We ran r2SCAN+rVV10 with HSE06 band edges on the Se_i defect in orthorhombic BiSbSe3 (Pnma, no. 62) (remark: further charges may be stable) and found that its (0/2-) level relative to the valence band maximum is 1.19 eV and its (0/2-) level's depth below the conduction band minimum is 0.14 eV.
When Sb on Se's site in Ag3SbSe4 (Pmn21) (site 4b at 0.25 0.62 0.5, in the growth that favours it most) is calculated with r2SCAN+rVV10 with HSE06 band edges, the formation energy (EF = Eg/2) is 1.51 eV.
When interstitial S in KSnPS4 (P21/c) is calculated with DD-RSH-CAM, the (0/2-) level relative to the valence band maximum is 2.31 eV and the (0/2-) level's depth below the conduction band minimum is 0.80 eV.
When a randomly substituted solid solution of SnxRh1−xS (x = 0.75) (Pnma, no. 62) is calculated with r2SCAN+rVV10 (remark: The cell didn't keep the structure that is given, since its atoms moved up to 2.5 Å from their sites, so its values are those of a distorted form), the mixing enthalpy ΔH_mix is 59.5 meV per atom, the enthalpic interaction parameter is 0.635 eV per shared site, the ρ is 5.58 g/cm^3 and the volume expansion relative to Vegard's rule is -1.6 %.
When Sb4(P2Se6)3 (P2_1/c, no. 14) is calculated with r2SCAN+rVV10 with HSE06 band edges, the p-type doping limit above the VBM is 0.54 eV.
We ran DFT-r2SCAN on the Ni19Ge12 (100) surface (C2, no. 5) (top layer Ni6Ge3, then Ge) and found that its vacuum work function is 4.90 eV.
We ran DFT-r2SCAN on the LaFe2P2 (001) surface (I4/mmm, no. 139) (top layer P, then 2 Fe) and found that its vacuum work function is 5.41 eV.
When the V_Mg defect in MgZnSe2 (Pmc2_1, no. 26) is calculated with r2SCAN+rVV10 with HSE06 band edges, the (-/2-) level relative to the valence band maximum is 1.52 eV and the (-/2-) level's depth below the conduction band minimum is 1.48 eV.
When F on O's site in beta-Ca2SiO4 (P21/c) (site 4e at 0.28 0.51 0.06) is calculated with DFT-HSE06, the (+/-) level relative to the valence band maximum is 5.31 eV and the (+/-) level's depth below the conduction band minimum is 1.34 eV.
We ran r2SCAN+rVV10 with HSE06 band edges on the F_Se defect in Ag2InGaSe4 (I-4, no. 82) (in the growth that favours it most) and found that its formation energy (EF = Eg/2) is 1.28 eV.
When a randomly substituted solid solution of Sn(S1−xTex)2 (x = 0.3705) (P-3m1, no. 164) is calculated with r2SCAN+rVV10, the average tin–sulfur nearest-neighbour (NN) separation is 2.61 angstrom and the average tin–tellurium nearest-neighbour (NN) separation is 2.90 angstrom.
When a randomly substituted solid solution of C1−xSnx (x = 0.067) (Fd-3m, no. 227) is calculated with DFT-HSE06 (remark: Its mixing energy is beyond any such alloy's, so the calculation probably failed), the calculated bandgap is 3.23 eV.
We ran r2SCAN with HSE06 band edges on the Zr_Ag defect in Ag2Zr(SeO3)2F2 (Cmce, no. 64) (site 8d at 0.22 0 0, in equilibrium with the phases into which the crystal would decompose) (remark: further charges may be stable) and found that its formation energy at the VBM for charge state +3 is -1.00 eV, its formation energy at the VBM for charge state +2 is 0.34 eV and its formation energy at the VBM for charge state +1 is 1.78 eV.
We ran r2SCAN with HSE06 band edges on Cd on Ag's site in Ag6Mo10O33 (P-1) (site 2i at 0.49 0.45 0.76) (remark: further charges may be stable) and found that its (+/0) level relative to the valence band maximum is 2.35 eV and its (+/0) level's depth below the conduction band minimum is 0.76 eV.
When a randomly substituted solid solution of NixZn1−xCO3 (x = 0.75) (R-3c, no. 167) is calculated with DFT-HSE06, the calculated bandgap is 5.28 eV.
We ran DFT-r2SCAN on the (10-10) surface of YMgIn (P-62m) (ending in In over Y) and found that its vacuum work function is 3.99 eV.